- lanthanum borate (LaBO3) [Pnma], (010) facet, 5.1 Å thick film: PBE+D3 ionisation energy 6.07 eV
- ordered Si0.5Ge0.125Sn0.375 [P2]: PET-OMAD-S (machine-learned potential) E_form 0.12 eV/atom
- GeSiO4 [P2/c]: MACE-MPA-0 (machine-learned potential) volume per atom 8.7 A^3/atom
- WVO4 [Pmn21]: DFT-PBE a 2.835 angstrom, lattice parameter b 9.539 angstrom, cell length c 4.788 angstrom, ρ_calc 7.664 g/cm^3, average nearest-neighbor distance ⟨dNN⟩ 1.936 angstrom, mean bond length at the W site for 6-fold coordination 2.011 angstrom
- Sc3In2AlN6 [P2/m]: PET-OMat-S+D3(BJ) (machine-learned potential) speed of sound (shear waves, polycrystal) 4.771 km s⁻¹, Debye temperature ΘD from the average sound velocity 701.5 K
- α-Mg3Bi2 [P-3m1]: PET-OMat-S (machine-learned potential) E_form -0.18 eV/atom; vs experiment: formation enthalpy -36.5 kcal/mol
- ordered Hf0.5Zr0.5O2(001) [P21], 10.5 Å thick film: DFT-PBEsol ionisation energy 3.81 eV
- Si3CGe2 [Cm], neutral Si vacancy (next to 2 C), 30-atom cell: DFT-PBEsol displacement d_max of the most displaced host atom 0.576 angstrom
- ordered Na0.5K0.5Cl [P4/mmm]: DFT-r2SCAN volume per atom 27.2 A^3/atom
- W2MoReS8 [Pmm2]: SCAN D(E) averaged from about 0.4 eV below to about 0.4 eV above EF 0.231 states/eV per atom
- ordered CdS0.8Se0.2 [R3m], neutral missing S atom (v_S) (site 1 of 4), supercell size: 30 atoms: PBE+D3 calculated largest energy gap near the Fermi level 0.984 eV, calculated HOMO-LUMO energy gap ΔEHL 0.984 eV
- ordered Zn0.5Cd0.5O [P-4m2]: DFT-PBEsol (remark: doubtful) GH 24.13 GPa, VRH Young's modulus 67.96 GPa, Poisson's ratio (Voigt–Reuss–Hill average) 0.408, polycrystalline longitudinal elastic wave velocity vl 4.979 km s⁻¹, speed of sound (shear waves, polycrystal) 1.962 km s⁻¹, Debye temperature ΘD from the average sound velocity 275.4 K
- Zr4PtZn, film with its surfaces parallel to the (100) planes, ~11 Å thick ({001} of the parent tetragonal lattice): DFT-PBEsol a 3.311 angstrom, lattice parameter b 6.522 angstrom, average nearest-neighbor distance ⟨dNN⟩ 2.776 angstrom, thickness excluding van der Waals radii 8.953 angstrom
- WReO6 [Fm-3m], substitutional Nb impurity at the W site (Nb_W), sublattice concentration 1/4: DFT-r2SCAN a 7.594 angstrom, average nearest-neighbor distance at the 6-coordinate dopant site 1.953 angstrom, change in average atomic volume 0.872 %
- In2PAs [P3m1], (11-20) surface, 4.2 Å film: optB88-vdW electron affinity 3.57 eV
- AgAl [P-6m2], neutral Ag vacancy, 36-atom cell: DFT-PBEsol D(E) averaged from about 0.4 eV below to about 0.4 eV above EF 0.244 states/eV per atom